Ge, bismuth-sulfur pair (Bi(Ge)–S(Ge)), at the measured lattice, charge 0, spin 1/2, about Cs symmetry, nucleus: Ge with 4 Ge at 2.45 Å, 6.22 Å from the atom with the most spin by HSE06 (remark: this charge is never the stable one; sensitive to the k-mesh; the isotropic part lacks core polarization) → ⁷³Ge principal hyperfine coupling constant of smallest magnitude -8.11 MHz, ⁷³Ge hyperfine principal value A2 (ordered by magnitude) -8.23 MHz, ⁷³Ge A-tensor eigenvalue of largest magnitude -9.12 MHz